Computed values

Calculations on a Sr–Zr defect pair (Sr_Hf–Zr_Hf) in baddeleyite-type HfO₂ (charge -1, spin 1/2, about C1 symmetry, nucleus: Hf with 7 O at 1.97 to 2.28 Å, 2.1 Å from the atom with the most spin) with HSE06 hybrid DFT yield a net spin on the atom (in its Voronoi cell) of -0.012 electrons, a net s spin on the atom (in its PAW sphere) of -0.001 electrons and a net d spin on the atom (in its PAW sphere) of -0.012 electrons. Calculations on Be at the Si position (Be_Si) in 4H-SiC (P6₃mc, No. 186) (4H polytype, charge 0, spin 1, on the hexagonal site of Si, about Cs symmetry, nucleus: C with 4 Si at 1.88 to 1.90 Å, 3.01 Å from the atom with the most spin, mean of 2 alike) with r2SCAN on HSE06 geometries yield a net spin on the atom (in its Voronoi cell) of 0.051 electrons. Calculations on a substitutional W impurity (W_Si) in Si-I (charge -1, spin 1/2, about D2d symmetry, nucleus: Si with 4 Si at 2.36 Å, 6.66 Å from the atom with the most spin, mean of 8 alike) with PBEsol on HSE06 geometries yield a net spin on the atom (in its Voronoi cell) of 0.000 electrons. With HSE06 hybrid DFT, we obtain for a Mn–N defect pair (Mn_Ga–Nᵢ) in hexagonal GaN (charge +1, spin 2, about Cs symmetry, nucleus: Mn with 5 N at 1.83 to 2.03 Å, part of the defect and with the most spin) (remark: a state with opposed spins is lower; not HSE06's ground state) a net spin on the atom (in its Voronoi cell) of 3.184 electrons, a net s spin on the atom (in its PAW sphere) of 0.021 electrons, a net p spin on the atom (in its PAW sphere) of 0.052 electrons and a net d spin on the atom (in its PAW sphere) of 3.052 electrons. With DD-PBE0 on HSE06 geometries, we obtain for F on O's site next to W on Hf's site in HfZrO4 (Pc) (polar orthorhombic phase, Hf and Zr in alternate (001) planes, charge 0, spin 3/2, on the O site with 2 Hf and 1 Zr at a mean 2.11 Å, about C1 symmetry, nucleus: Zr with 7 O at 2.04 to 2.29 Å, 3.42 Å from the atom with the most spin) a net spin on the atom (in its Voronoi cell) of 0.012 electrons.